DFT results

Q: What does r²SCAN+rVV10 give for the reaction NH2* + H2S → SH* + NH3 (surface group's replacement) on amorphous Si2N2O with 1.7 NH2, 3.4 OH and 3.4 NH per nm² (calculated in a cell of 1.18 square nanometers) (remark: its edge-sharing tetrahedra may be unusually reactive; one patch of a glass that a learned potential made)?
A: The length of the new Si-S bond in the product is 2.11 Å.